Calculated properties

Task: estimate the r2SCAN meta-GGA result for a Ga atom (bonded to 4 O; 3.73 Å from the defect) at interstitial H (charge -1; as a hydroxyl; nearest metals Ga at 2.3 Å, In at 2.5 Å, In at 2.7 Å, In at 2.9 Å and Zn at 3.2 Å) in a-InGaZnO (In:Ga:Zn = 2:2:1) (remark: such values missed their lab check; a learned potential made the glass; metals trap two of the electrons, and in HSE06 such forms are almost never as stable as charge +1; the sign means little, as η is near 1).
Answer: ⁷¹Ga quadrupolar coupling constant C_Q 22.6 MHz and quadrupolar asymmetry parameter ηQ 0.92